Simulation summary

We ran rev-vdW-DF2 on WTaS4 (space group P2/m) and found that its ΔE_f is -1.02 eV atom⁻¹.